Calculated properties

ScNb2Co9 in R-3m
functional: r2SCAN meta-GGA
DOS at the Fermi level: 1.02 per eV per atom

NiPt in I4/mmm
functional: r2SCAN meta-GGA
DOS at the Fermi level: 0.83 per eV per atom